First-principles data

DFT-PBE gives SiGeN₂O (space group Cm) (1:1 superlattice) an electron effective mass m* of 0.45 mₑ.
PBE+D3 predicts that Ga₂AsP (space group P-4m2) has an electron effective mass m* of 0.06 mₑ.